Calculated properties

1. B at the (202̄1)[12̄10] symmetric tilt grain boundary in hcp Ru, interstitial, 4.18 solute atoms per nm²: LAK + Landauer transport (remark: the same calculation in r2SCAN missed its lab check on pure metals' clean boundaries; may not be converged) increase in resistance-area product over the clean boundary 0.017 fΩ m², ASR (area-specific resistance) 0.484 fΩ m², mean electron reflectance 42.1 %, Landauer conductance per unit area 0.8712 ×10¹⁵ S/m²
2. ruthenium monoaluminide (RuAl) in #221, Si diffusion by exchange with a vacancy, starting from Si on Ru's site and a vacancy of Ru, whose lowest pair has Si moved to Al's site: r2SCAN meta-GGA (remark: not checked against measurements; the host rearranges differently round the pair and the lone vacancy) solute–vacancy binding energy (positive = attractive) 1.26 eV
3. isolated Sn adatom at the B-type step (triangular microfacet) on Au(111): DFT (PBEsol) (remark: the same calculation in r2SCAN+rVV10 missed its lab check on barriers) diffusion barrier for hops on the terrace above the step 0.106 eV, barrier to adatom hopping along the ascending step edge, on the lower terrace side 0.353 eV, barrier for adatom descent by rolling over the step edge, from the upper-edge site 0.464 eV, ES barrier for descent by hopping, E_saddle(step) − E_saddle(terrace) 0.304 eV, activation energy for step descent via the exchange mechanism, starting at the upper edge 0.120 eV, Ehrlich–Schwoebel barrier for exchange (step-descent saddle energy minus terrace saddle energy) -0.039 eV
4. the first transition state in the aqueous cleavage of the Si-O bond of Si(CH2CH2CF3)(OH)2-OSiH3 (a cluster model of a low-k film or a silane's monolayer) by water, 3 further explicit waters, in pure water, associative path; at this point: Si-O forms and 2 H transfers: B3LYP-D4/C-PCM Si–O_LG distance (LG: leaving group) 1.760 Å, magnitude of the unstable-mode frequency 716 cm⁻¹, silicon–oxygen separation along the forming bond 1.838 Å, ∠(incoming group···central atom–leaving group) 173 °
5. zinc-blende ZnS in F-43m, K on Zn's site: DD-RSH-CAM (remark: a further charge may be stable; this method missed its lab check) max. stable charge state q 1 e, minimum stable charge q_min -1 e
6. reaction MoCp2Cl2(g) + 2 SiH(CH3)3(g) → Mo(s) + 2 SiCl(CH3)3(g) + 2 CpH(g): CCSD(T) with measured sublimation enthalpies change in enthalpy on reaction, ΔH, at 298 K -1.28 eV
7. amorphous 3:1:1 indium-gallium-zinc oxide, Zn atom (bonded to 6 O; 2.56 Å from the defect) at interstitial H (charge +1; as a hydroxyl; nearest metals In at 2.4 Å, Zn at 2.5 Å, Zn at 2.6 Å, In at 2.6 Å and In at 2.6 Å): r2SCAN meta-GGA (remark: such values missed their lab check; a learned potential made the glass) ⁶⁷Zn quadrupolar coupling constant C_Q -15.4 MHz, EFG tensor asymmetry 0.58
8. 4H-carborundum in #186, defect pair of a Cl-on-C substitution and a Be-on-Si substitution, on the hexagonal site of C and the quasi-cubic site of Si, net spin 1 μB at charge 0 and 0 μB at charge -1: HISS (remark: depends on the cell's size; such values missed their lab check) E_opt (vertical), electron photoionization to the conduction band from charge -1 1.06 eV, photon energy of vertical emission on hole capture at charge -1, if radiative 2.62 eV
9. H/Si(100)-(2×1) (1 ML, one H per dimer atom), Mo atom (bonded to O and 4 Cl) of intact adsorbed MoOCl4, coverage 0.85 per nm²: HSE06 ΔSCF on r²SCAN+rVV10 geometries (remark: not checked against measurements; partly dissociated, with a bond stretched by over 18%; at best metastable, as a reacted form is lower; a bond of the surface opens; less sure, as electrons probably drifted into a level that the hole pulls down; about the mean of a spin-split line; less sure for a transition metal in a compound) ΔEb(Mo 3d5/2) relative to the Mo site with bonds to O and 4 Cl in an isolated MoOCl₄ molecule -5.00 eV
10. monoclinic zirconium oxide, defect pair of a Ge-on-Zr substitution and a C-on-O substitution, charge +1, spin 1/2, on the O site with 4 Zr at a mean 2.21 Å, about C1 symmetry, nucleus: O with 3 Zr at 2.09 to 2.18 Å, 2.73 Å from the atom with the most spin: HSE06 hybrid DFT (remark: this charge is never the stable one) site-projected net spin of p character (PAW sphere) 0.013 electrons
11. a-C:H network whose H atomic fraction is 36% (represented by C₉₆H₅₄), reaction C-C + HBr → C-Br + H-C of one molecule with one C-C bond, at one 1.58 Å bond picked for a low transition state, with the attacked C bonded to 1 H and 2 C, and the leaving C to 4 C at angles of 91°, 113° and 133° to the bond: r²SCAN+rVV10 (remark: not checked against measurements; the glass is a bond-switching model) encounter complex energy relative to the infinitely separated molecule and glass -0.53 eV
12. hydroxylated cubic bixbyite Y₂O₃(111) with 3.1 bridging OH groups per nm², reaction O-H* + YCp3 → O-Y(C5H5)2* + CpH (first ligand exchange), 1.94 nm² cell: transition-state theory on r²SCAN+rVV10 (remark: this method missed its lab check on barriers; a higher saddle may lie on the way) base-10 logarithm of the rate constant (s⁻¹) at 100 °C, with the adsorbed state as the initial state 3.9, base-10 logarithm of the rate constant (s⁻¹) at 200 °C, with the adsorbed state as the initial state 5.8, base-10 logarithm of the rate constant (s⁻¹) at 300 °C, with the adsorbed state as the initial state 7.1, base-10 logarithm of the rate constant (s⁻¹) at 400 °C, with the adsorbed state as the initial state 8.0
13. non-crystalline Ga-Zn oxide of metal composition Ga:Zn = 2:1, Ga atom (bonded to 4 O; 3.72 Å from the defect) at an O vacancy (charge +2; the missing O was bonded to 2 Ga and 1 Zn; nearest metals Ga at 1.9 Å, Ga at 2.0 Å, Zn at 2.0 Å, Zn at 3.2 Å and Ga at 3.3 Å): HSE06 on r²SCAN geometries (remark: such values missed their lab check; a learned potential made the glass; includes a lasting rearrangement of the glass; the sign means little, as η is near 1) C_Q (e²qQ/h) of ⁷¹Ga 13.1 MHz
14. Pt in place of one Ti atom 0.2 Å below the TiN(100) surface: rev-vdW-DF2 (remark: this method missed its lab check on pure metals) substitutional energy of Pt at the Ti site (μ_Pt and μ_Ti from the pure solids) 5.46 eV, E_seg (vs. equivalent site 4.2 Å deep, negative when this site is preferred) -2.09 eV
15. anatase TiO2 (I41/amd) with Si on 3.12% of the Ti sites (9.1×10²⁰ cm⁻³), periodic array of neutral dopants, at the undoped r2SCAN lattice, no spin-orbit coupling: LAK on r²SCAN geometries (remark: not checked against measurements) conduction band velocity renormalization v/v_undoped at the nominal Fermi level for one electron per dopant (corrected for Brillouin-zone folding) 0.96, unfolded conduction band (CB) weight at the Fermi level for an electron density equal to the dopant density 92 %, silicon admixture in the conduction band at the level reached if each dopant gave one electron 0.0 %, host CB weight on the substitution site before doping (at EF for one electron per dopant) 3.0 %
16. InGaZnO₄ with an amorphous structure, Zn atom (bonded to 4 O; 2.63 Å from the defect) at an O vacancy holding one H (charge -1; as H on metal; the missing O was bonded to 1 In and 2 Ga; nearest metals Ga at 1.7 Å, Ga at 1.8 Å, In at 2.4 Å, Zn at 2.8 Å and Zn at 3.2 Å): r2SCAN meta-GGA (remark: such values missed their lab check; a learned potential made the glass; metals trap two of the electrons, and in HSE06 such forms are almost never as stable as charge +1; the sign means little, as η is near 1) ⁶⁷Zn quadrupolar coupling constant C_Q -27.9 MHz, EFG tensor asymmetry 0.91